crystal & system & functional & remark & defect-induced In 3d BE shift in the initial-state approximation (one atom, 3.1 Å from the defect center) [eV] & defect-induced ΔE_B(O 1s) (initial state, one atom 3.2 Å from the defect center, lower of 2 distinct values there) [eV] & defect-induced initial-state O 1s binding-energy shift for one atom 3.2 Å from the defect center (higher-valued of 2 site types at that distance) [eV] & defect-induced ΔE_B(O 1s) (initial state, one atom 3.3 Å from the defect center, lower of 2 distinct values there) [eV] & defect-induced initial-state O 1s binding-energy shift for one atom 3.3 Å from the defect center (higher-valued of 2 site types at that distance) [eV] & defect-induced Zn 2p BE shift in the initial-state approximation (one atom, 3.4 Å from the defect center) [eV] \\
\hline
amorphous Al2O3 film on amorphous InGaZnO4 & O vacancy with added N (charge +3; spin moment 2 μB; 2.7 Å into the amorphous InGaZnO4 from the interface; nearest its centre are N at 0.0 Å, O at 1.2 Å and Ga at 2.0 Å) in a stack & PBEsol on HSE06 geometries & atoms' shifts narrowly missed their lab check; one small model of the interface; includes a wider rearrangement of the stack; atoms move off their sites & 0.81 & 0.40 & 0.51 & 0.60 & 1.39 & 0.22 \\